DFT results

In on Nb's site in amorphous NbN (mean over sites) was studied in r2SCAN (remark: not checked against measurements; a learned potential made the glass; some hops end in hardly any well; sites were chosen for an easy hop of the host's atom), where its hopping barrier to a neighbouring vacant Nb site equals 0.56 eV.